When HfSiC2 (space group P3m1) is calculated with SCAN, the volume is 13 Å³ per atom.

We ran r2SCAN on SnIn2Se4 (space group I-4m2) and found that its volume is 26 Å³ per atom.

When CoNiSi2 (space group Pmc21) (at 3 GPa) is calculated with GFN1-xTB (tight binding), the volume is 13 Å³ per atom.

We ran rev-vdW-DF2 on Pd2Se3S (space group P21) (+0.5% uniaxial strain along [010]) and found that its volume is 21 Å³ per atom.

When Pb2HfTiO6 (space group P4/mmm) is calculated with PBEsol, the volume is 13 Å³ per atom.

When MnFe (space group P4/mmm) (-3% isotropic strain within the (100) plane) is calculated with PBEsol (remark: doubtful), the volume is 10 Å³ per atom.

When MnFePt3Ni3 (space group Pmm2) is calculated with PBEsol, the volume is 13 Å³ per atom.

When Sn2SeTe (space group R-3m) is calculated with r²SCAN+rVV10, the volume is 29 Å³ per atom.

When CoRu (space group R-3m) is calculated with LDA (remark: not the ground state; doubtful), the volume is 12 Å³ per atom.

When Ba2HfPbO6 (space group P4/mmm) ([100] axis strained uniaxially by +1.5%) is calculated with SevenNet-l3i5 (machine-learned potential), the volume is 16 Å³ per atom.

We ran CHGNet 0.3.0 (machine-learned potential) on BeMg (space group P-6m2) (at 8 GPa) and found that its volume is 14 Å³ per atom.

We ran PET-MAD-S 1.6 (machine-learned potential) on HfWS5 (space group I4mm) and found that its volume is 34 Å³ per atom.